{"compound": "AlGa3N4", "space_group": "Pmm2", "method": "HSE06+BSE", "n at 589 nm including e–h interaction": 2.430}
{"compound": "Ag4SeF2", "space_group": "I4/mmm", "method": "HSE06+BSE", "n at 589 nm including e–h interaction": 2.461}
{"compound": "RaSnH6", "space_group": "R-3", "method": "HSE06+BSE", "n at 589 nm including e–h interaction": 2.404}
{"compound": "indium tantalate", "space_group": "Cmcm", "system": "-1.6% biaxial strain in the (001) plane", "method": "HSE06+BSE", "n at 589 nm including e–h interaction": 1.968}
{"compound": "LaLuAl2O6", "space_group": "P4/mmm", "method": "HSE06+BSE", "n at 589 nm including e–h interaction": 2.171}
{"compound": "MgCu₂Sr₂O₂Se₂", "space_group": "I4/mmm", "system": "at 8 GPa", "method": "HSE06+BSE", "n at 589 nm including e–h interaction": 2.673}
{"compound": "PbNiH₆", "space_group": "R3̄m", "system": "+2.4% biaxial strain in the (10-10) plane, other dimensions held", "method": "HSE06+BSE", "n at 589 nm including e–h interaction": 3.318}
{"compound": "InSiO₃", "space_group": "P3̄1m", "method": "G0W0+BSE", "n at 589 nm including e–h interaction": 1.917}
{"compound": "NaCl-type barium sulfide", "system": "+2.4% biaxial strain in the (111) plane", "method": "G0W0+BSE", "n at 589 nm including e–h interaction": 2.242, "experiment": "unstrained BaS (B1, rock salt, Fm-3m): refractive index = 2.155 (at 589 nm)"}
{"compound": "MgB₂GeN₄", "space_group": "I4̄2m", "method": "HSE06+BSE", "n at 589 nm including e–h interaction": 2.336}
{"compound": "TiAgLaO₄", "space_group": "P4/nmm", "system": "at 6 GPa", "method": "HSE06+BSE", "n at 589 nm including e–h interaction": 2.292}
{"compound": "kyanite (Al₂SiO₅)", "method": "G0W0+BSE", "n at 589 nm including e–h interaction": 1.694, "experiment": "refractive index = 1.72 (kyanite, at 589 nm)"}